r2SCAN+rVV10 gives antipolar orthorhombic Pbca ZrO₂ (+3% biaxial strain relative to the polar phase's (101) plane, lowest-energy orientation for this phase) an effective coordination of Zr atoms of 6.8, an average bond length of Zr of 2.160 angstrom, an effective coordination of O atoms of 3.4 and an average bond length of O of 2.159 angstrom.
r2SCAN+rVV10 predicts that W-substituted BaZrO₃ perovskite (1 W replacing Zr, 1 Ba vacancy, 8-f.u. cell) (lowest-energy arrangement identified, zero stress, space group R3m) (remark: not checked against measurements) has a Zr-site ECoN of 5.8, a maximum Zr displacement from the ideal position of 0.12 angstrom, an average W bond length of 1.934 angstrom, a shortest W–ligand distance of 1.906 angstrom, a W-site ECoN of 6 and a maximum W displacement from the ideal position of 0.07 angstrom.